Formula & Space group & Case & Theory & Shear modulus [GPa] & Young's modulus of elasticity [GPa] \\
\hline
HfWF3 & Pmmm & - & r2SCAN & 35 & 92 \\
ScNbSe2 & P63/mmc & no spin & r2SCAN & 68 & 170 \\
cubic TmIn & #221 & - & PBE & 20.3 & 54 \\
tetragonal CsAg4BaTe4 & #123 & - & r2SCAN+rVV10 & 12 & 31 \\
hexagonal BaFe2Al9 & #191 & - & r2SCAN & 49 & 121 \\
tetragonal Cs2Cu2TiSe4 & #132 & - & r2SCAN+rVV10 & 21.3 & 53 \\
rhombohedral PbF3 & #148 & - & r2SCAN & 7 & 16 \\
orthorhombic sodium peroxide (Na2O2) & #71 & - & PBE & 24 & 61 \\
hexagonal YbMgGa & #189 & - & r2SCAN & 25 & 65 \\
tetragonal Tl2HgSnSe4 & #121 & - & r2SCAN+rVV10 & 15 & 38 \\
ZrVS2 & P63/mmc & - & r2SCAN & 81 & 198 \\
hexagonal BaPd2Cu3 & #191 & - & r2SCAN & 37 & 99 \\
orthorhombic TiBeGe & #62 & - & r2SCAN & 104 & 248 \\
orthorhombic La3RhAu4Zn & #38 & - & r2SCAN & 17 & 47 \\
cubic Lu3MgN & #221 & - & r2SCAN & 57.1 & 141 \\
monoclinic tungsten dioxide (WO2) & #4 & - & r2SCAN & 140 & 353 \\